{"formula": "unsupported 4-cation-layer ZrO2 (110) slab cleaved from the centrosymmetric orthorhombic Pbcn phase", "case": "indexed on a 5.0 × 5.6 × 5.2 Å cell, with 2 H2O taken up on each face per 39 Å² cell", "xc": "PBEsol on r2SCAN+rVV10 geometries", "remark": "the same calculation in r2SCAN+rVV10 missed its lab check; the Pbcn crystal isn't quite a minimum; the bare film is only metastable; it may have no barrier to the lower form; only metastable", "energy change from the bare film (per H2O taken up, negative if favorable) [eV]": -1.669}